DFT results

Hf10PdPt (space group C2/m, monoclinic) / hybrid DFT (HSE06) / calculated energy band gap: 0.00 eV